First-principles data

Within r2SCAN meta-GGA, the 17 O atoms (those within 4 Å of the defect) at an O vacancy holding two H (charge 0; as two H on metals; the missing O was bonded to 1 Ga and 2 Zn; nearest metals Zn at 1.5 Å, Zn at 2.7 Å, Zn at 2.8 Å, Zn at 3.5 Å and Ga at 3.5 Å) in amorphous InGaZnO₄ (remark: not checked against measurements; a learned potential made the glass; the structure isn't a minimum in HSE06; includes a lasting rearrangement of the glass) is found to have an average defect-induced change in the initial-state O 1s binding energy of the same atoms of -0.10 eV.